Simulation summary

formula & space group & system & functional & remark & overall reaction energy per removed atom [eV] \\
\hline
bulk solid AlF$_3$ & R-3c & etch reaction AlF3(s) + 3 HI(g) → AlI3(g) + 3 HF(g) & ωB97M-V//r2SCAN+rVV10 & only r2SCAN+rVV10 has a lab check's verdict & 4.22 \\
amorphous Al$_2$O$_3$ with 7.2 F/nm² & - & reaction Al* + 3 F* + 3 Hacac(g) → Al vacancy + Al(acac)3(g) + 3 HF(g) at a top Al atom (originally bonded to 2 O and 2 F), 1.11 nm^2 surface supercell & r2SCAN+rVV10 & this method missed its lab check on which materials etch; one patch of a glass that a learned potential made; the surface is metastable, as it has a lower form & 2.11 \\